Crystal, Symmetry, Case, Theory, Formation energy of ionised Zr at the conduction-band bottom [eV]
ordered In₀.₅Al₀.₅N, "I4̄2d, no. 122", Zr_{Al}, "derived from HSE06, and from a hydrogen-like model (on r²SCAN+rVV10's band mass), and from the study of a defect (r²SCAN+rVV10, against HSE06's band edges)", 1.39